r²SCAN with HSE06 band edges run on KNa2YSi6O15 (space group Imma), N on O's site, site 8h at 0 0.12 0.41, in the growth that favours it most (remark: further charges may be stable) finished: formation energy with Fermi level at valence band top (charge 0) = 2.26 eV, formation energy with Fermi level at valence band top (charge -1) = 5.11 eV
r²SCAN with HSE06 band edges run on pyrope (Al2Mg3O12Si3), Ti at the Al position finished: unpaired electrons (charge +1) = 0.00, unpaired electrons (charge 0) = 1, unpaired electrons (charge -1) = 2
r²SCAN with HSE06 band edges run on LiN3Si2 (space group Cmc2_1), C at the N position, Wyckoff position 8b at (0.2, 0.36, 0.13) finished: unpaired electrons (charge +1) = 0.00, unpaired electrons (charge 0) = 1, unpaired electrons (charge -1) = 0.00
HSE run on BaGeO6Te (space group P312), N at the O position finished: transition level above valence band (+1/0) = 1.36 eV, transition level below conduction band (+1/0) = 3.66 eV, transition level above valence band (0/-1) = 2.95 eV, transition level below conduction band (0/-1) = 2.08 eV